First-principles data

PBEsol gives Hf₂ZrAlC₄ in Pmmm a bulk elastic modulus of 227 GPa.
PBEsol gives Ni₃AuSn₂ in P3̄m1 a bulk elastic modulus of 158 GPa.
MACE-MPA-0 (machine-learned potential) predicts that BaLaNi₂Ru₂Ge₄ in C222 has a bulk elastic modulus of 64 GPa.
HSEsol gives CaCu₂SiO₄ in I4̄2m a bulk elastic modulus of 109 GPa.
PBEsol gives ScAuS2 in R-3m a bulk elastic modulus of 70 GPa.
PBEsol gives K₂MgBr₂I₂ in I4/mmm a bulk elastic modulus of 17 GPa.
HSE06 gives CaPtFeSi₂ in I4̄m2 a bulk elastic modulus of 130 GPa.
PET-MAD-S 1.6 (machine-learned potential) predicts that Ga₅P₂Sb₃ in R3m has a bulk elastic modulus of 58 GPa.
MACE-MPA-0 (machine-learned potential) predicts that V₅Cu in Cmmm has a bulk elastic modulus of 144 GPa.
PBEsol gives In₈PAs₃Sb₄ in R3m a bulk elastic modulus of 49 GPa.
PET-OMAD-S (machine-learned potential) predicts that MgCd₂HgSe₄ in I4̄2m has a bulk elastic modulus of 49 GPa.
PET-OMat-S+D3(BJ) (machine-learned potential) predicts that Ca6SeS5 in P-62m has a bulk elastic modulus of 58 GPa.
PBEsol gives RbSrCO₃F in P6̄m2 a bulk elastic modulus of 49 GPa.
PET-OMat-S (machine-learned potential) predicts that PtPdCo₃Ni in R3m has a bulk elastic modulus of 177 GPa.
PET-MAD-S 1.6 (machine-learned potential) predicts that LuInC₃N₆ in R3c has a bulk elastic modulus of 73 GPa.
PET-OMat-S (machine-learned potential) gives Hg₅S₂Te₃ in R3m a bulk elastic modulus of 37 GPa.
PBEsol gives AgZn₂I₅ in P1 (remark: doubtful: it relaxed to a cell whose proportions differ from the given one's by over 8%) a bulk elastic modulus of 8 GPa.
PBEsol predicts that Sr₃PCl₃ in Pm3̄m has a bulk elastic modulus of 37 GPa.
PBEsol gives La₄Cd₃Ga in R3̄m a bulk elastic modulus of 52 GPa.
MACE-MPA-0 (machine-learned potential) gives LaZrCo₂Ga₂ in P3̄m1 a bulk elastic modulus of 77 GPa.
MACE-MPA-0 (machine-learned potential) gives K₄Ba₄As₃P in P4̄3m a bulk elastic modulus of 23 GPa.
MACE-MPA-0 (machine-learned potential) gives BeCd4Se5 in I-4 a bulk elastic modulus of 45 GPa.
SevenNet-0 (machine-learned potential) predicts that W6AlSi in Pm-3 has a bulk elastic modulus of 304 GPa.
MACE-MPA-0 (machine-learned potential) predicts that ScZrNi₄Ga₂ in P6̄m2 has a bulk elastic modulus of 133 GPa.
rVV10 gives SnMgTe₂ in P3m1 a bulk elastic modulus of 26 GPa.
r2SCAN gives Ca₄SSe₃ in P4/mmm a bulk elastic modulus of 54 GPa.
HSE06 predicts that MnAlIn in Imma (remark: not the ground state) has a bulk elastic modulus of 51 GPa.
PBEsol predicts that Hg₂Zn₄TeSSe₄ in C2 has a bulk elastic modulus of 59 GPa.
PET-OMat-S (machine-learned potential) predicts that Nb₃VAu₄ in I4/mmm has a bulk elastic modulus of 154 GPa.
PBEsol gives IrNiSi₂ in Pmm2 a bulk elastic modulus of 221 GPa.
PET-OMat-S (machine-learned potential) predicts that Hg₂Cd₂S₃Te in R3m has a bulk elastic modulus of 45 GPa.
LDA gives In₂GaAsSb₂ in I4̄m2 a bulk elastic modulus of 53 GPa.